Simulation summary

With r²SCAN-D4//ωB97X-D3(BJ), we obtain for the gas-phase reaction Si(CH3)3(OCH3) + SiH(OSiH3)3 → Si(CH3)3(Si(OSiH3)3) + CH3OH (second reactant: a molecular model of a hydride; surface modeled: silica) (remark: not checked against measurements) a heat of reaction ΔH at 298 K of 118.3 kJ/mol. Calculations on the ligand-exchange pathway from TaCl₅ + Al(C₂H₅)₃ to Ta(C₂H₅)Cl₄ + Al(C₂H₅)₂Cl in the gas phase with PW6B95-D3(BJ)//ωB97X-D3(BJ) (remark: not checked against measurements) yield a heat of reaction ΔH at 298 K of -55.2 kJ/mol. Calculations on the gas-phase ligand exchange MoO2Br2 + Al(N(CH3)2)3 → MoO2(N(CH3)2)Br + Al(N(CH3)2)2Br with r²SCAN-D4//ωB97X-D3(BJ) (remark: not checked against measurements) yield a heat of reaction ΔH at 298 K of -68.1 kJ/mol. With r²SCAN-D4//PBE0-D3(BJ), we obtain for the gas-phase reaction InCl2(NHiPr) → InCl2(NH2) + propene (remark: not checked against measurements) a heat of reaction at 298 K (ΔH, negative if exothermic) of 69.6 kJ/mol. Calculations on the gas-phase reaction MoO2Br2 + Si(OH)(NH2)3 → MoO2(OSi(NH2)3)Br + HBr (second reactant: a molecular model of a silanol on nitride; surface modeled: silicon nitride) with PBE0-D3(BJ)//ωB97X-D3(BJ) (remark: not checked against measurements; the new group bends back onto the metal, which a surface may not allow) yield a heat of reaction ΔH at 298 K of -6.7 kJ/mol. Calculations on the gas-phase reaction AlFI2 → AlI2 + F with ωB97M-V//PBE0-D3(BJ) (remark: not checked against measurements) yield a ΔH_rxn at 298 K of 625.8 kJ/mol. With optB88-vdW//PBE0-D3(BJ), we obtain for the gas-phase reaction Ir(hfac)(CO)2 → Ir(CF3)(CO)2 + CF3C(O)CHCO (hfac: hexafluoroacetylacetonate) (remark: not checked against measurements) a ΔH_rxn at 298 K of 262.7 kJ/mol. Calculations on the gas-phase reaction ZnH(iPr) → ZnH2 + propene with ωB97M-V//PBE0-D3(BJ) (remark: not checked against measurements) yield a heat of reaction at 298 K (ΔH, negative if exothermic) of 80.0 kJ/mol, a G(products) − G(reactants) at 298 K and 1 bar of 39 kJ/mol, a G(products) − G(reactants) at 500 K and 1 bar of 11 kJ/mol and a G(products) − G(reactants) at 700 K and 1 bar of -17 kJ/mol. With PBE0-D3(BJ), we obtain for the gas-phase reaction Te(OMe)2 + H2O → Te(OH)(OMe) + MeOH (remark: not checked against measurements) a heat of reaction at 298 K (ΔH, negative if exothermic) of 7.7 kJ/mol and a reaction entropy change at 298 K, 1 bar of 20 J/(mol K). Calculations on the gas-phase reaction SbH2(NHtBu) → SbH + tBuNH2 with ωB97M-V//PBE0-D3(BJ) (remark: not checked against measurements) yield a heat of reaction at 298 K (ΔH, negative if exothermic) of 69.4 kJ/mol, a G(products) − G(reactants) at 298 K and 1 bar of 26 kJ/mol, a G(products) − G(reactants) at 500 K and 1 bar of -3 kJ/mol and a G(products) − G(reactants) at 700 K and 1 bar of -33 kJ/mol. Calculations on the gas-phase reaction Si(nPr)Cl3 + H2O → Si(nPr)Cl2(OH) + HCl with ωB97M-V//PBE0-D3(BJ) yield a heat of reaction at 298 K (ΔH, negative if exothermic) of -15.7 kJ/mol, a G(products) − G(reactants) at 298 K and 1 bar of -15 kJ/mol, a G(products) − G(reactants) at 500 K and 1 bar of -14 kJ/mol and a G(products) − G(reactants) at 700 K and 1 bar of -14 kJ/mol. With r²SCAN-D4//ωB97X-D3(BJ), we obtain for the gas-phase ligand exchange Ni(CH2CHCH2)Cp + Zn(C2H5)2 → Ni(C2H5)Cp + Zn(CH2CHCH2)(C2H5) (remark: not checked against measurements) a heat of reaction ΔH at 298 K of 108.8 kJ/mol. With RPBE//PBE0-D3(BJ), we obtain for the gas-phase reaction CH3CHNH → CH3CHN + H a ΔH_rxn at 298 K of 350.7 kJ/mol. With PW6B95-D3(BJ)//ωB97X-D3(BJ), we obtain for the addition reaction MoO₂I₂ + N₂H₄ → MoO(NH₂NH)(OH)I₂ in the gas phase (remark: not checked against measurements) a heat of reaction ΔH at 298 K of -50.1 kJ/mol. With PBE0-D3(BJ)//ωB97X-D3(BJ), we obtain for the gas-phase formation of SiHCl₂OOH and HCl from SiHCl₃ and H₂O₂ by protonolysis a heat of reaction ΔH at 298 K of 2.3 kJ/mol. Calculations on the gas-phase reaction AlHCl2 → AlHCl + Cl with CCSD(T)//PBE0-D3(BJ) (remark: not checked against measurements) yield a ΔH_rxn at 298 K of 490.0 kJ/mol. With r²SCAN-D4//ωB97X-D3(BJ), we obtain for the gas-phase oxidative addition Ru(dmbd)(CO)2 + CH3OH → RuH(CH3O)(dmbd)(CO)2 (dmbd: 2,3-dimethylbutadiene) (remark: the same calculation in ωB97M-V missed its lab check on transition metals' reaction enthalpies; a species has a lower, rearranged form; the path may end in a higher isomer of the product) a heat of reaction ΔH at 298 K of 0.0 kJ/mol. Calculations on the gas-phase reaction MoOCl4 + SiH4 → Mo(O)HCl3 + SiH3Cl with ωB97M-V//PBE0-D3(BJ) (remark: not checked against measurements) yield a heat of reaction at 298 K (ΔH, negative if exothermic) of -41.2 kJ/mol, a G(products) − G(reactants) at 298 K and 1 bar of -51 kJ/mol, a G(products) − G(reactants) at 500 K and 1 bar of -57 kJ/mol and a G(products) − G(reactants) at 700 K and 1 bar of -64 kJ/mol. With PBE0-D3(BJ)//ωB97X-D3(BJ), we obtain for the gas-phase protolysis Ru(C2H5)Cp(CO)2 + HCl → RuCpCl(CO)2 + C2H6 (remark: the same calculation in ωB97M-V missed its lab check on transition metals' reaction enthalpies) a heat of reaction ΔH at 298 K of -91.9 kJ/mol. With r²SCAN-D4//PBE0-D3(BJ), we obtain for the gas-phase reaction InCl2(NHMe) → InHCl2 + HN=CH2 (remark: not checked against measurements) a heat of reaction at 298 K (ΔH, negative if exothermic) of 111.3 kJ/mol. Calculations on the gas-phase reaction SbMe3 + HF → SbMe2F + CH4 with PBE0-D3(BJ) (remark: not checked against measurements) yield a heat of reaction at 298 K (ΔH, negative if exothermic) of -76.8 kJ/mol and a reaction entropy change at 298 K, 1 bar of 7 J/(mol K). Calculations on the gas-phase reaction AlH2(N(CH3)2) → AlH3 + CH3NCH2 with ωB97M-V//PBE0-D3(BJ) (remark: this method missed its lab check) yield a ΔH_rxn at 298 K of 191.4 kJ/mol. Calculations on the gas-phase reaction SnF4 + H2O → SnF3(OH) + HF with r²SCAN-D4//PBE0-D3(BJ) (remark: not checked against measurements) yield a heat of reaction at 298 K (ΔH, negative if exothermic) of 19.0 kJ/mol. Calculations on the gas-phase reaction WOBr3 → WOBr2 + Br with r²SCAN+rVV10//PBE0-D3(BJ) (remark: not checked against measurements; a ground state's spin is unsure) yield a ΔH_rxn at 298 K of 321.5 kJ/mol.